Calculated properties

RbNiO<sub>2</sub> (#122), ion: O, by: vacancy, directions: 3
functional: a search for hops corrected in HSE06 (with a learned potential, which alone relaxed some or all structures)
HSE06 migration energy for three-dimensional vacancy-mediated O diffusion: 0.80 eV